| Compound | Space group | Method | Remark | Result |
|---|---|---|---|---|
| TiInMn₂Te₅ | P4/mmm | r2SCAN+rVV10 | - | magnetic moment 0.00 μB per atom |
| RuFeNi₃ZnO₈ | R3m | r2SCAN+U | - | calculated least direct gap 0.66 eV |
| Zr₂BaF₁₀ | C2/c | DFT-HSE06 | - | calculated least direct gap 8.30 eV |
| TaAu2 | I4/mmm | DFT-r2SCAN | - | formation energy -0.09 eV per atom |
| NbTi₂Zr | P4/mmm | DFT-r2SCAN | - | volume 19.2 Å³ per atom |
| BeCd₃Te₄ | I-42m | DFT-HSE06 | - | calculated least direct gap 1.99 eV; density 5.64 g/cm³; energy above competing phases 23 meV/atom |
| Ga5TiO4 | P-3m1 | DFT-r2SCAN | - | density 5.69 g/cm³; energy above competing phases 173 meV/atom; cohesive energy 4.56 eV/atom; states at Fermi level 0.33 per eV per atom |
| TiMn₃O₆ | P31m | r2SCAN+U | the magnetic order is undecided | magnetic moment 0.17 μB per atom |